Task: estimate the r2SCAN meta-GGA result for LaAgZn2 (Fm-3m, no. 225).
Answer: lattice constant a 6.916 Å, density 7.580 g/cm³, mean distance to the nearest neighbour 2.995 Å and shortest distance between two atoms 2.995 Å

Task: estimate the HSE06 hybrid DFT result for Cu2SiO3 (Cmc21, no. 36).
Answer: lattice constant a 10.55 Å, lattice constant b 5.551 Å, lattice constant c 5.186 Å, density 4.442 g/cm³, mean distance to the nearest neighbour 1.705 Å and shortest distance between two atoms 1.617 Å

Q: What does r2SCAN meta-GGA give for ordered Sn0.4Ge0.6 (C2/c, no. 15)?
A: The lattice constant a is 6.031 Å, the lattice constant b is 30.38 Å and the lattice constant c is 4.260 Å.

Task: estimate the r²SCAN+rVV10 result for hexagonal Sb2Te (P-3m1, no. 164).
Answer: lattice constant a 4.313 Å and lattice constant c 17.78 Å
Experiment gives it a = 4.274, c = 17.652 Å (trigonal).